Calculated properties

crystal  system  functional  remark  segregation energy from the film's middle (negative if favorable) [eV per La]
substrate-free Hf$_{0.5}$Zr$_{0.5}$O$_2$ film 6 cation layers thick, cut parallel to the ($\bar{1}$11) plane of the monoclinic P21/c crystal  Hf and Zr in alternate planes, bare, doped with 1 La for Hf and 1 F for O per 44 Å² cell, dopants in the outermost cation layer  one-shot HSE06 on r²SCAN+rVV10 orbitals and geometries  the same calculation in r2SCAN+rVV10 missed its lab check  -2.561
substrate-free ZrO$_2$ film 6 cation layers thick, cut parallel to the ($\bar{1}$11) plane of the monoclinic P21/c crystal  2×1 cell, bare, doped with 2 La for Zr and 1 O vacancy per 89 Å² cell, dopants in the second cation layer  LDA on r²SCAN+rVV10 geometries  the same calculation in r2SCAN+rVV10 missed its lab check  -0.257